Simulation summary

PET-OMAD-S+D3(BJ) (machine-learned potential) run on trigonal Ga3InSc2N6 (P-3m1, trigonal) finished: lowest optical-branch frequency at the BZ center (negative for an imaginary mode) = 76.95 1/cm, average κL at 300 K = 7.782 W/m·K, phonon thermal conductivity perpendicular to the c-axis at 300 K = 8.290 W/m·K, lattice thermal conductivity in the c direction at 300 K = 6.767 W/m·K, isotropic average of the lattice thermal conductivity tensor at 300 K in the absence of isotopic disorder = 7.812 W/m·K
PET-MAD-S 1.6 (machine-learned potential) run on hexagonal AlNaAsH (P6_3mc, hexagonal), pressure: 9 GPa finished: lowest optical-branch frequency at the BZ center (negative for an imaginary mode) = 93.22 1/cm
PBEsol run on orthorhombic PtV3N (Pmmm, orthorhombic) finished: lowest optical-branch frequency at the BZ center (negative for an imaginary mode) = 96.82 1/cm
optB88-vdW run on tetragonal Al2Ru3W (P4/mmm, tetragonal) finished: lowest optical-branch frequency at the BZ center (negative for an imaginary mode) = 101.2 1/cm